Q: What does r2SCAN+rVV10 give for GaRhBa2 (0001) (space group R3m)?
A: The surface energy is 0.29 J/m2.

Task: estimate the PBEsol result for Bi2Si2O7 (001) (space group C2/m).
Answer: surface energy 0.56 J/m2

Task: estimate the r2SCAN result for Ir5Si4 (010) (space group P21/m).
Answer: surface energy 1.91 J/m2

Task: estimate the r2SCAN+rVV10 result for Mg3Y6O2N2Se6F2 (-212) (space group P-1).
Answer: surface energy 0.71 J/m2

Q: What does r2SCAN give for IrLaO3 (001) (space group Pnma)?
A: The surface energy is 1.65 J/m2.

Q: What does r2SCAN give for Ti2Zr3Si3 (201) (space group Pnma)?
A: The surface energy is 2.00 J/m2.

Q: What does r2SCAN give for InPdNiMg (110) (space group F-43m) (no spin)?
A: The surface energy is 1.16 J/m2.

Task: estimate the r2SCAN+rVV10 result for BiPt2 (10-11) (space group P63/mmc) (remark: perhaps lowered by a distortion).
Answer: surface energy 0.48 J/m2